First-principles data

## Mo diffusion along the coincidence interface of Ru(0001) with O-terminated α-quartz SiO2(0001), matched at 13:4 surface cells, rotated by 13.9°, SiO2 strained by -0.9% and -0.9%
GGA-PBEsol results
remark: the same calculation in r2SCAN missed its lab check; an idealized interface; a lower path may exist
energy barrier for migration along [2-1-10] of the pair formed by Mo on a Ru site and a Ru vacancy: 2.96 eV
energy barrier for migration along [01-10] of the pair formed by Mo on a Ru site and a Ru vacancy: 2.96 eV